| formula | space group | case | method | remark | result |
|---|---|---|---|---|---|
| Pd3Au4Cu(010) | C2/m, #12 | 4.0 Å film | HSE06 hybrid DFT | - | DOS within ~0.2 eV of EF 0.425 states/eV per atom |
| CuSn4(101) | P4/nbm, #125 | 8.6 Å film | optB86b-vdW | - | vacuum work function 4.18 eV |
| Hf2NbMn8Al | P3m1, #156 | Sc substitutional on Hf (Sc_{Hf}) (next to 3 Al, 12 Mn and 1 Nb), 1 in 6 | DFT (PBEsol) | - | DOS within ~0.4 eV of EF 1.215 states/eV per atom; degree of spin polarisation around EF 2.90 %; maximum local spin moment 0.498 μB |
| TeSe2 | - | 2D form | HSE06 hybrid DFT | - | calculated largest energy gap near the Fermi level 0.932 eV; calculated energy gap between occupied and unoccupied states 0.932 eV |
| AlB2-type molybdenum diboride | - | N substitutional on B (N_{B}), 12.5% N | HSE06 hybrid DFT | - | DOS within ~0.4 eV of EF 0.253 states/eV per atom |
| SrY3Pd4 | Cm | - | PET-MAD-S 1.6 (machine-learned potential) | - | transverse elastic wave velocity in the polycrystal 1.869 km s⁻¹; Debye temperature ΘD from the average sound velocity 218.4 K |
| In4BiTe3 | I4/mmm, #139 | neutral Te-on-Bi antisite defect (Te_{Bi}), 32-atom cell, from the pure elements | PET-OMat-S (machine-learned potential) | - | formation energy -0.71 eV |
| Mg8PdAu2 | Immm | (001) surface, 18.7 Å film | HSEsol | doubtful: it includes the strain energy of another functional's geometry | surface energy γ 1.04 J m-2 |
| Al8PAs3Sb4 | R3m, #160 | - | HSE06 hybrid DFT | doubtful: it includes the strain energy of another functional's geometry | ΔEf -0.42 eV/atom |
| Fe2GaSi | P4/mmm, #123 | In substitutional on Si (In_{Si}), 1 in 8 | DFT (PBEsol) | doubtful | net spin magnetisation per cell 2.651 μB |
| Zr4GeC2As | - | (11-20) thin film, about 8 Å thick, with Sc for the outermost Zr | DFT (PBEsol) | - | vacuum work function 3.21 eV |
| Sr2InSn | P2_1/m, #11 | - | sX-LDA | - | DOS within ~0.2 eV of EF 0.542 states/eV per atom |
| NdAuSb2 | P4/nmm, #129 | - | DFT (PBEsol) | - | ΔEf -0.74 eV/atom |
| CaTlBr3 | P2_1/m, #11 | 2D form, 1 layer | HISS+SOC | - | calculated band-gap energy 4.73 eV |
| Ca3Cu2O5 | Immm | neutral O interstitial, 50-atom cell | r2SCAN+rVV10 | - | DOS within ~0.4 eV of EF 0.199 states/eV per atom |
| VGa3(100) | I4/mmm, #139 | 7.4 Å film | HSE06 hybrid DFT | - | vacuum work function 4.48 eV |
| TaNbCo3Cu | Amm2, #38 | W substitutional on Ta (W_{Ta}), 1 in 6 | DFT (PBEsol) | - | substitution energy 0.60 eV |
| Pt5PdGe2Si | Cm, #8 | neutral Pt-on-Ge antisite defect (Pt_{Ge}), 27-atom cell, from the pure elements | DFT (PBEsol) | - | formation energy 2.11 eV |
| Zr3O | - | (11-20) thin film, about 11 Å thick, with Ti for the outermost Zr | MVS | - | DOS within ~0.2 eV of EF 0.676 states/eV per atom; degree of spin polarisation around EF 18.68 %; maximum local spin moment 1.177 μB |
| Zr2TaSiC4 | P3m1, #156 | - | DFT (PBEsol) | - | B0 170 GPa |
| IrRhNi2Al4(110) | P4/mmm, #123 | 4.1 Å film | DFT-LDA | doubtful | DOS within ~0.2 eV of EF 0.507 states/eV per atom |
| Pt2Ni5Ga2(110) | C2/m, #12 | 10.1 Å film | DFT (PBEsol) | - | surface energy γ 2.32 J m-2 |
| La3AlTl3Sn2 | Cm, #8 | - | SevenNet-0 (machine-learned potential) | - | ΔEf -0.47 eV/atom |
| Fe3Co2Pt4Ni | Pmm2 | - | MACE-MPA-0 (machine-learned potential) | - | volume per atom 13.4 Å3/atom |